Calculations on F atom elimination from MoFCl upon gas-phase electron capture to leave the MoCl⁻ anion with ωB97M-V//ωB97X-D3(BJ) (remark: not checked against measurements; a ground state's spin is unsure) yield an E_th (thermochemical, 0 K) of 3.98 eV.
With r²SCAN-D4//ωB97X-D3(BJ), we obtain for the EI fragmentation HfH + e⁻ → H⁺ + Hf + 2e⁻ in the gas phase (remark: not checked against measurements; an atom's spin-orbit lowering may be too small) an E_th (thermochemical, 0 K) of 16.41 eV.
Calculations on the gas-phase ion-pair formation e⁻ + MoCl(PMe3)2 → MoCl(PMe3)⁻ + PMe3⁺ + e⁻ with PBE0-D3(BJ)//ωB97X-D3(BJ) (remark: not checked against measurements) yield an E_th (thermochemical, 0 K) of 8.32 eV.
Calculations on the gas-phase dissociative ionization e⁻ + TaEtCl2 → TaCl2⁺ + C2H5 + 2 e⁻ with CCSD(T)//ωB97X-D3(BJ) (remark: not checked against measurements; a ground state's spin is unsure) yield an E_th (thermochemical, 0 K) of 10.64 eV.
Calculations on Br atom elimination from PF2Br upon gas-phase electron capture to leave the PF2⁻ anion with CCSD(T)//ωB97X-D3(BJ) (remark: not checked against measurements) yield an E_th (thermochemical, 0 K) of 2.19 eV.
Calculations on the gas-phase ion-pair formation e⁻ + IrCp(C2Me2)(CO) → Ir(C2Me2)(CO)⁺ + Cp⁻ + e⁻ (C2Me2: 2-butyne) with B2GP-PLYP-D3(BJ)//ωB97X-D3(BJ) (remark: not checked against measurements) yield an E_th (thermochemical, 0 K) of 9.17 eV.
Calculations on the dissociation of gas-phase BCl(AsH3) on electron capture into neutral Cl and a loose fragment complex of overall formula B(AsH3)⁻ with r²SCAN-D4//ωB97X-D3(BJ) (remark: not checked against measurements; the neutral has a lower form) yield an E_th (thermochemical, 0 K) of 3.77 eV.
Calculations on the gas-phase ion-pair formation e⁻ + BMe(NMe2)2 → B(NMe2)2⁺ + CH3⁻ + e⁻ with B2GP-PLYP-D3(BJ)//ωB97X-D3(BJ) (remark: not checked against measurements) yield an E_th (thermochemical, 0 K) of 9.07 eV.
With ωB97M-V//ωB97X-D3(BJ), we obtain for the gas-phase dissociative ionization e⁻ + GeH(OMe)2 → Ge(OMe)2⁺ (rearranged) + H + 2 e⁻ (remark: not checked against measurements) an E_th (thermochemical, 0 K) of 9.89 eV.
With r²SCAN-D4//ωB97X-D3(BJ), we obtain for the gas-phase ion-pair formation e⁻ + AlCl2(OiPr) → AlCl(OiPr)⁺ (rearranged) + Cl⁻ + e⁻ (remark: not checked against measurements) an E_th (thermochemical, 0 K) of 8.49 eV.
Calculations on the gas-phase dissociative ionization e⁻ + GeF4(OH2) → GeF3(OH2) + F⁺ + 2 e⁻ with r²SCAN-D4//ωB97X-D3(BJ) (remark: not checked against measurements) yield an E_th (thermochemical, 0 K) of 22.63 eV.
Calculations on the gas-phase dissociative ionization e⁻ + AsCl2(NHMe) → AsCl2⁺ + NHMe + 2 e⁻ with ωB97M-V//ωB97X-D3(BJ) (remark: not checked against measurements) yield an E_th (thermochemical, 0 K) of 11.38 eV.
Calculations on the gas-phase dissociative ionization e⁻ + SiMe3(SMe) → SiMe3 + SMe⁺ + 2 e⁻ with CCSD(T)//ωB97X-D3(BJ) (remark: not checked against measurements) yield an E_th (thermochemical, 0 K) of 13.09 eV.
Calculations on the gas-phase ion-pair formation e⁻ + Zn(OH)(iPr-amd) → Zn(iPr-amd)⁺ + OH⁻ + e⁻ (iPr-amd: N,N'-diisopropylacetamidinato) with r²SCAN-D4//ωB97X-D3(BJ) (remark: not checked against measurements) yield an E_th (thermochemical, 0 K) of 8.99 eV.
With r²SCAN-D4//ωB97X-D3(BJ), we obtain for the gas-phase dissociative electron attachment e⁻ + Rh(C5Me5)(C2H4) → Rh(C5Me5)⁻ + C2H4 (remark: not checked against measurements) an E_th (thermochemical, 0 K) of 1.53 eV.
With CCSD(T)//ωB97X-D3(BJ), we obtain for the BF⁺ + OH + 2e⁻ channel in electron ionization of gas-phase BF(OH) (remark: not checked against measurements) an E_th (thermochemical, 0 K) of 15.02 eV.
Calculations on the formation of the CO⁺/IrCl(CO)2⁻ ion pair in electron collisions with free IrCl(CO)3 molecules with r²SCAN-D4//ωB97X-D3(BJ) (remark: not checked against measurements) yield an E_th (thermochemical, 0 K) of 13.24 eV.
With r²SCAN-D4//ωB97X-D3(BJ), we obtain for the gas-phase dissociative ionization e⁻ + TiCp(OMe)2 → Ti(OMe)2⁺ + Cp + 2 e⁻ (remark: not checked against measurements) an E_th (thermochemical, 0 K) of 10.33 eV.
With r²SCAN-D4//ωB97X-D3(BJ), we obtain for the gas-phase reaction of Cu(NH2) with a free electron to produce Cu and the NH2⁻ anion (remark: not checked against measurements) an E_th (thermochemical, 0 K) of 2.04 eV.
Calculations on the gas-phase dissociative ionization e⁻ + GaCl3(NMe3) → GaCl2(NMe3) + Cl⁺ + 2 e⁻ with r²SCAN-D4//ωB97X-D3(BJ) (remark: not checked against measurements) yield an E_th (thermochemical, 0 K) of 17.50 eV.
With r²SCAN-D4//ωB97X-D3(BJ), we obtain for the gas-phase ion-pair formation e⁻ + ZnMe(nBu) → ZnMe⁻ + nBu⁺ (rearranged) + e⁻ (remark: not checked against measurements) an E_th (thermochemical, 0 K) of 9.07 eV.
Calculations on the gas-phase dissociative ionization e⁻ + Zr(MeCp)Me(OMe) → ZrMe(OMe)⁺ + MeCp + 2 e⁻ with B2GP-PLYP-D3(BJ)//ωB97X-D3(BJ) (remark: not checked against measurements) yield an E_th (thermochemical, 0 K) of 10.61 eV.
With CCSD(T)//ωB97X-D3(BJ), we obtain for electron-attachment-induced NH3 loss from gas-phase HfCl(NH3) giving HfCl⁻ (remark: not checked against measurements) an E_th (thermochemical, 0 K) of 0.67 eV.
With B2GP-PLYP-D3(BJ)//ωB97X-D3(BJ), we obtain for the gas-phase ion-pair formation e⁻ + ClOF → ClF⁺ + O⁻ + e⁻ (remark: not checked against measurements) an E_th (thermochemical, 0 K) of 12.75 eV.